Simulation summary

Crystal & Symmetry & Theory & Lowest zone-center optical phonon frequency (negative if imaginary) [1/cm] \\
\hline
Hf₂IrSi₂ & Immm & SevenNet-0 (machine-learned potential) & 75.71 \\